DFT results

At the r2SCAN+D3(BJ) level, the (100) surface of In2GaAs3 in Cmc21 (4.1 Å film) shows a calculated Eg (direct) of 2.358 eV.

According to HSE, the (010) surface of Th2Al2C3 in Pnnm (5.8 Å film) has a calculated Eg (direct) of 0.797 eV.

According to HISS, ordered Hg₀.₆Zn₀.₄Te in I-4m2, No. 119 has a calculated Eg (direct) of 0.961 eV and a mh* (harmonic average over directions) of 0.146 m0.

At the HSE level, BaLaNO in Pca2₁, No. 29 shows a calculated Eg (direct) of 2.110 eV.